First-principles data

Ba4InN (space group Cmcm)
functional: r²SCAN+rVV10
local magnetic moment on In: -0.22 Bohr magnetons

La5YAg6 (space group Cmmm)
functional: r²SCAN
wavelength at the reflectance minimum: 570 nm
reflectance at the dip: 45 %

AgInGeSe4 (space group I-4)
functional: r²SCAN+rVV10
splitting of the top two valence bands: 0.00 eV

LaMg2Ag (space group Cmcm)
functional: r²SCAN
remark: metallic, and in good metals electrons carry most of the heat
bulk modulus divided by modulus of rigidity: 2.00
longitudinal elastic wave velocity (v_l): 4.05 km s⁻¹
transverse sound velocity: 2.22 km s⁻¹
Debye-averaged speed of sound: 2.47 km s⁻¹
Debye temperature T_D: 251 K
minimum phonon thermal conductivity: 0.55 W/mK

(XeF2)(N2O4) (space group P-1)
functional: HSE06
theoretical electronic band gap: 3.98 eV

Mo15S19 (space group P6_3/m)
functional: HSE06
theoretical electronic band gap: 0.00 eV

SiH2 (space group P2_1/m)
functional: r²SCAN+rVV10
cell volume per atom: 13.3 Å^3/atom

ZnNiPdF6 (space group P-31c)
functional: r²SCAN+U shifted to the HSE06 gap
real part of the refractive index at 589 nm with the electric field perpendicular to c: 1.65
index of refraction along c at a wavelength of 589 nm: 1.64

Ce2MgN2Se2 (space group C2/m)
functional: r²SCAN
electric field gradient V_zz at Ce: 21.4 ×10²¹ V/m²
asymmetry parameter η of the Ce EFG tensor: 0.67
electric field gradient V_zz at Mg: -3.74 ×10²¹ V/m²
asymmetry parameter η of the Mg EFG tensor: 0.01
absolute value of the nuclear quadrupole coupling constant of magnesium: 18.0 MHz
highest NQR transition frequency for Mg: 5.40 MHz

Cs2KPd3F12 (space group C2)
functional: r²SCAN
Weiss temperature: -475 K

MnCo5Pt6 (space group P2/m)
functional: r²SCAN
electronic density of states N(E_F) with SO coupling: 0.64 per eV per atom
atomization energy per atom with SOC: 4.98 eV atom⁻¹

EuI3O9 (space group P2_1/c)
functional: r²SCAN
conduction-band density-of-states effective mass: 11 m0
conduction-band effective DOS at 300 K: 9.3e+20 cm⁻³
separation between the lowest conduction band and the next one of the same spin: 0.00 eV
separation between E_c↑ and E_c↓: 3.46 eV
effective mass (holes): 4.8 m0
hole DOS mass m_dh: 2.7 m0

Ag3Zn3Al2 (space group C2/m)
functional: r²SCAN
reflectivity (450 nm): 73 %
reflectivity (550 nm): 71 %
reflectivity (633 nm): 69 %
reflectivity (650 nm): 69 %

YPd9Ga2 (space group P4/mmm)
functional: r²SCAN
real part of the relative permittivity at 633 nm: 1.2
imaginary part of the dielectric function at 633 nm: 23

BaNi2Al5 (space group Immm)
functional: r²SCAN
CIELAB lightness: 75
color coordinate a*: -3
CIELAB b*: 2
chroma C*: 3

La6CoNiSn2 (space group I4/mmm)
functional: r²SCAN
wavelength at the reflectance minimum: 610 nm
reflectance at the dip: 46 %

Sr2Ag (space group C2/m)
functional: r²SCAN
average Sr Bader charge: 0.90 e
average Ag Bader charge: -1.80 e

Na2MgRh2O6 (space group C2/m)
functional: r²SCAN
density of states at the Fermi level: 0.18 per eV per atom

NiSnO3 (space group R3c)
functional: r²SCAN+U
net magnetic moment μ: 0.00 μB per atom

RbIn4I5 (space group I4/m)
functional: r²SCAN+rVV10
formation energy: -0.70 eV atom⁻¹

CuSn2 (space group Pnma), recoil-free γ-ray resonance absorption by tin-119
functional: r²SCAN
average Mössbauer isomer shift (IS) referenced to CaSnO3 or SnO2: 2.55 mm/s

Ba2ZnGa3Sn4 (space group P-4m2)
functional: r²SCAN
NN Ga–Sn separation: 2.71 Å
NN Zn–Sn separation: 2.83 Å
NN Ba–Zn separation: 3.59 Å

Y2Pt3AuGe4 (space group P-4m2)
functional: r²SCAN
cell volume per atom: 18.8 Å^3/atom

Y4GaPS2 (space group P2/m)
functional: r²SCAN
bulk modulus: 80 GPa